Calculated properties

At the HSE06 on r2SCAN geometries level, a Ga atom (neighbours O at 1.83, 1.85, 1.86 and 1.88 Å; nearest metal Zn at 2.83 Å; 2.54 Å from the defect) at interstitial H (charge 0; as H on metal; nearest metals Zn at 1.8 Å, Ga at 2.5 Å, Ga at 2.6 Å, Ga at 2.8 Å and Zn at 2.9 Å) in non-crystalline InGaZnO₄ (remark: a learned potential made the glass; the structure isn't a minimum in HSE06; this form is never the stable one in HSE06) shows a s-orbital spin population in the atom's PAW sphere of -0.002 electrons, a p-orbital spin population in the atom's PAW sphere of -0.003 electrons and a net spin of d character in the atom's projector augmented-wave sphere of 0.000 electrons.